First-principles data

When TiTaVSi₆ (space group P2) (-2% biaxial strain parallel to (001)) is calculated with DFT-PBEsol, the density of states within about 0.2 eV of the Fermi level is 0.273 states/eV per atom, the energy relative to the unstrained cell is 16.47 meV/atom and the mean in-plane stress, positive in tension is -9.970 GPa.
When a 2D form of ordered In₀.₅Ga₀.₅S (biaxially strained in plane by -0.5%) is calculated with DFT-PBEsol, the energy relative to the unstrained cell is 0.618 meV/atom and the mean in-plane stress, positive in tension is -0.478 N/m.
We ran DFT-PBEsol on GeSi₆ (space group R3m) (+1% biaxial strain parallel to (0001)) and found that its hole mass (harmonic mean over directions) is 0.211 m_e, its energy relative to the unstrained cell is 2.791 meV/atom and its mean in-plane stress, positive in tension is 2.116 GPa.
We ran DFT-PBEsol on MoSi₇C₈ (space group R3m) (uniaxial strain ε = +0.5% along [0001]) and found that its volume is 10.7 Å³ per atom.
We ran DFT-r2SCAN on Ba₂RuNbO₆ (space group P4/mmm) and found that its density of states within about 0.2 eV of the Fermi level is 0.203 states/eV per atom, its spin polarisation near the Fermi level is -72.55 % and its largest spin moment on one atom is 0.927 μB.
When MnFe5Sn2Ge2 (space group Cm) is calculated with RPBE, the net moment is 1.11 μB per atom.
When TiPtSe2Te2 (space group P-3m1) is calculated with DFT (LDA) (remark: doubtful: it includes the strain energy of another functional's geometry), the energy of formation is -0.69 eV per atom.
When spinel MgRh₂O₄ (space group Fd3̄m) is calculated with DFT-PBEsol (remark: doubtful), the static permittivity is 10.8.
We ran mBJ on ordered Hf₀.₇₅Zr₀.₂₅O₂ (space group P1) and found that its mean electron mass is 1.86 electron masses.
We ran DFT-r2SCAN on HgIn (space group R3̄m) (-2.4% biaxial strain parallel to (0001)) (remark: doubtful: the k-mesh, or the interpolation on it, may be too coarse) and found that its energy relative to the unstrained cell is 4.273 meV/atom and its mean in-plane stress, positive in tension is -1.361 GPa.
When beta-Si3N4 (space group P63/m) (+1.5% uniaxial strain along [0001]) is calculated with DFT-PBEsol, the mean transverse strain is -0.283 %.
We ran DFT-PBEsol on BaTaO₃ (space group P6₃/mmc) and found that its density of states within about 0.4 eV of the Fermi level is 0.224 states/eV per atom.
When NaInS2 (space group R-3m) is calculated with DFT-PBE, the energy of formation is -0.92 eV per atom.
When Ca₂OCl₂ (space group Cmmm) is calculated with mBJ, the calculated smallest direct gap is 5.071 eV.
We ran DFT-PBEsol on TiZr₂NbSi₄ (space group Pmmm) (+2.4% biaxial strain parallel to (001)) and found that its volume is 16.5 Å³ per atom.
We ran PET-OMat-S (machine-learned potential) on Zr₂TaNbN₄ (space group P6̄m2) (remark: without LO-TO splitting) and found that its top optical phonon is 643 cm⁻¹.